First-principles data

* Au2ZrAl (space group Fm-3m): r²SCAN C11 162 GPa, C12 145 GPa, C44 36.2 GPa
* Sc2Ni2Ge3 (space group Cmcm): r²SCAN C44 76.3 GPa, C55 87.1 GPa, C66 63.1 GPa
* Zr5CS5 (space group C2/m): r²SCAN C44 47.8 GPa, C55 82.6 GPa, C66 50.0 GPa, C15 -29.9 GPa, C25 1.9 GPa, C35 15.3 GPa
* Sr4Ir2Ga3 (space group C2/m): r²SCAN C46 -11.3 GPa
* Ca2InGe (space group Amm2): r²SCAN C11 96.2 GPa, C12 21.2 GPa, C13 24.4 GPa, C22 77.8 GPa, C23 17.0 GPa, C33 93.0 GPa
* CaB12H12 (space group C2/c): r²SCAN (remark: elastically unstable) C44 8.7 GPa, C55 16.9 GPa, C66 -0.6 GPa, C15 -0.6 GPa, C25 0.6 GPa, C35 2.1 GPa
* SrC2O4·H2O (space group P-1): r²SCAN C44 6.4 GPa, C55 16.1 GPa, C66 37.7 GPa, C14 1.7 GPa, C15 10.9 GPa, C16 18.8 GPa
* Ti4NiZn3 (space group P4/mmm): r²SCAN C11 166 GPa, C12 107 GPa, C13 116 GPa, C33 129 GPa, C44 101 GPa, C66 89.0 GPa
* Sr2SnTe4 (space group Ama2): r2SCAN+rVV10 C11 40.8 GPa, C12 12.7 GPa, C13 22.2 GPa, C22 33.9 GPa, C23 15.4 GPa, C33 56.2 GPa
* La5GaTe8 (space group I-4): r2SCAN+rVV10 C16 1.9 GPa
* LaInGe2 (space group P42mc): r²SCAN C11 97.6 GPa, C12 48.3 GPa, C13 47.1 GPa, C33 69.4 GPa, C44 24.6 GPa, C66 39.0 GPa
* V8Ga (space group I4/mmm): r²SCAN C11 200 GPa, C12 130 GPa, C13 116 GPa, C33 254 GPa, C44 56.2 GPa, C66 45.1 GPa